DFT results

Formula	System	Method	Remark	Result
amorphous SiO₂ surface with 4.1 OH nm⁻²	etch step (*O)3SiF + HF(g) → (*O)2SiF2 + *OH (HF breaking the Si-O back bond), at a site where one Si atom starts bonded to F at 1.59, O at 1.60, O at 1.63, O at 1.63 Å, 1.45 nm² cell	transition-state theory on r²SCAN+rVV10	this method missed its lab check on barriers; one patch of a glass that a learned potential made; one site of one small amorphous model; the reference surface relaxed to a lower form; the surface is metastable, as it has a lower form	log10 of the rate of crossing the barrier in s⁻¹ (from the gas at 1 Torr, per free site, 25 °C) -6.9; log10 of the rate of crossing the barrier in s⁻¹ (from the gas at 1 Torr, per free site, 250 °C) -2.8; log10 of the rate of crossing the barrier in s⁻¹ (from the gas at 1 Torr, per free site, 600 °C) -0.6; log10 of the rate constant of crossing the barrier in s⁻¹ (from the adsorbed state, 25 °C) -6.2; log10 of the rate constant of crossing the barrier in s⁻¹ (from the adsorbed state, 250 °C) 1.6; log10 of the rate constant of crossing the barrier in s⁻¹ (from the adsorbed state, 600 °C) 5.9
clean Si₀.₅Ge₀.₅(001)-(2×1) strained to Si (−2.0%)	reaction AsH3(g) → AsH2* + H* (dissociative adsorption; AsH2 goes to the Ge atom and H to the Si atom) at the two atoms of one dimer (bare Si and bare Ge), 2.36 nm² cell	transition-state theory on rev-vdW-DF2//r²SCAN+rVV10	r2SCAN+rVV10 missed its lab check on barriers; a higher saddle may lie on the way; one random arrangement of the alloy	log10 of the rate of crossing the barrier in s⁻¹ (from the gas at 1 Torr, per free site, 400 °C) 1.4; log10 of the rate of crossing the barrier in s⁻¹ (from the gas at 1 Torr, per free site, 600 °C) 1.8; log10 of the rate of crossing the barrier in s⁻¹ (from the gas at 1 Torr, per free site, 800 °C) 2.2; log10 of the rate of crossing the barrier in s⁻¹ (from the gas at 1 Torr, per free site, 1000 °C) 2.4
H-terminated Si(111) (one H per surface Si atom)	etch step (*Si)Ge(OH)3 + HF(g) → *SiH + GeF(OH)3(g) (HF breaking the last Ge-Si back bond), 1.15 nm² cell	transition-state theory on r²SCAN+rVV10	this method missed its lab check on barriers	log10 of the rate of crossing the barrier in s⁻¹ (from the gas at 1 Torr, per free site, 25 °C) -19.8; log10 of the rate of crossing the barrier in s⁻¹ (from the gas at 1 Torr, per free site, 250 °C) -10.5; log10 of the rate of crossing the barrier in s⁻¹ (from the gas at 1 Torr, per free site, 600 °C) -5.5; log10 of the rate constant of crossing the barrier in s⁻¹ (from the adsorbed state, 25 °C) -19.2; log10 of the rate constant of crossing the barrier in s⁻¹ (from the adsorbed state, 250 °C) -5.8; log10 of the rate constant of crossing the barrier in s⁻¹ (from the adsorbed state, 600 °C) 1.3
β-phase Si₃N₄(0001) with mixed surface termination, 6.0 NH₂ plus 6.0 NH per nm²	etch step (*N)2SiF2 + FNO(g) → (*N)SiF3 + *N(NO) (FNO breaking the Si-N back bond; once the site has reacted with 1 HF; the site also has a dative bond to *NH2), 1.50 nm² cell	transition-state theory on HSE06-D3(BJ)//r²SCAN+rVV10	r2SCAN+rVV10 missed its lab check on barriers; a lower path may exist	log10 of the rate of crossing the barrier in s⁻¹ (from the gas at 1 Torr, per free site, 25 °C) -6.3; log10 of the rate of crossing the barrier in s⁻¹ (from the gas at 1 Torr, per free site, 250 °C) -3.7; log10 of the rate of crossing the barrier in s⁻¹ (from the gas at 1 Torr, per free site, 600 °C) -2.1; log10 of the rate constant of crossing the barrier in s⁻¹ (from the adsorbed state, 25 °C) -0.3; log10 of the rate constant of crossing the barrier in s⁻¹ (from the adsorbed state, 250 °C) 4.2; log10 of the rate constant of crossing the barrier in s⁻¹ (from the adsorbed state, 600 °C) 6.7
(101̄4) NiCl₂ surface	ligand transfer Cl* + CF3COOH → CF3COO* + HCl, which hands CF3COO to a top Ni atom (originally bonded to 5 Cl), 1.44 nm² cell	transition-state theory on HSE06-D3(BJ)//r²SCAN+rVV10	r2SCAN+rVV10 missed its lab check on barriers; a lower path may exist; the products lie above the transition state	log10 of the rate of crossing the barrier in s⁻¹ (from the gas at 1 Torr, per free site, 150 °C) -2.2; log10 of the rate of crossing the barrier in s⁻¹ (from the gas at 1 Torr, per free site, 250 °C) -1.7; log10 of the rate of crossing the barrier in s⁻¹ (from the gas at 1 Torr, per free site, 350 °C) -1.4; log10 of the rate constant of crossing the barrier in s⁻¹ (from the adsorbed state, 150 °C) 1.1; log10 of the rate constant of crossing the barrier in s⁻¹ (from the adsorbed state, 250 °C) 3.3; log10 of the rate constant of crossing the barrier in s⁻¹ (from the adsorbed state, 350 °C) 4.9
clean Ge(001)-2×1	reaction H2O(g) → OH* + H* (dissociative adsorption) at neighbouring atoms of two dimers in one row (bare Ge and bare Ge), 2.56 nm² cell	transition-state theory on rev-vdW-DF2//r²SCAN+rVV10	r2SCAN+rVV10 missed its lab check on barriers	log10 of the rate of crossing the barrier in s⁻¹ (from the gas at 1 Torr, per free site, 300 °C) -0.1; log10 of the rate of crossing the barrier in s⁻¹ (from the gas at 1 Torr, per free site, 400 °C) 0.2; log10 of the rate of crossing the barrier in s⁻¹ (from the gas at 1 Torr, per free site, 500 °C) 0.5; log10 of the rate constant of crossing the barrier in s⁻¹ (from the adsorbed state, 300 °C) 6.4; log10 of the rate constant of crossing the barrier in s⁻¹ (from the adsorbed state, 400 °C) 7.1; log10 of the rate constant of crossing the barrier in s⁻¹ (from the adsorbed state, 500 °C) 7.7
otherwise H-passivated 4H-SiC(0001̄)	reaction SiCl4(g) → SiCl3* + Cl* (dissociative adsorption) at two neighbouring top atoms (bare C and bare C), 0.98 nm² cell	transition-state theory on r²SCAN+rVV10	this method missed its lab check on barriers; a spin crossing wasn't calculated	log10 of the rate of crossing the barrier in s⁻¹ (from the gas at 1 Torr, per free site, 1100 °C) -0.8; log10 of the rate of crossing the barrier in s⁻¹ (from the gas at 1 Torr, per free site, 1350 °C) -0.2; log10 of the rate of crossing the barrier in s⁻¹ (from the gas at 1 Torr, per free site, 1600 °C) 0.2; log10 of the rate constant of crossing the barrier in s⁻¹ (from the adsorbed state, 1100 °C) 8.3